First-principles data

Task: estimate the DFT-r2SCAN result for Th10Pt8Sn5 [Fmm2].
Answer: ΔH_f -1.0 eV per atom

Q: What does DFT-r2SCAN give for Zr4Mn3Fe3Co2 [P-6m2]?
A: The ΔH_f is -0.2 eV per atom.

Task: estimate the DFT-r2SCAN result for Ti2Os3Si [I4/mmm].
Answer: ΔH_f -0.7 eV per atom

Task: estimate the DFT-r2SCAN result for CaBe2N2 [I4/mcm].
Answer: ΔH_f -1.3 eV per atom

Task: estimate the r2SCAN+rVV10 result for Ba3Ge2Se2 [Amm2].
Answer: ΔH_f -1.5 eV per atom

Task: estimate the r2SCAN+U+rVV10 result for NaNiAsO4 [R-3].
Answer: ΔH_f -1.6 eV per atom

Q: What does rev-vdW-DF2 give for SrNdGaO4 [Cmcm]?
A: The ΔH_f is -2.8 eV per atom.

Q: What does DFT-r2SCAN give for V3O [P4/nmm]?
A: The ΔH_f is -1.1 eV per atom.

Task: estimate the DFT-r2SCAN result for Li3Ni2Zn8 [I-43m].
Answer: ΔH_f -0.2 eV per atom

Task: estimate the DFT-r2SCAN result for Er2SiO5 [P2_1/c].
Answer: ΔH_f -3.7 eV per atom

Q: What does r2SCAN+rVV10 give for RbLi2Bi3Se6 [C2/m]?
A: The ΔH_f is -0.8 eV per atom.

Task: estimate the DFT-r2SCAN result for Ga8As7P [F-43m].
Answer: ΔH_f -0.5 eV per atom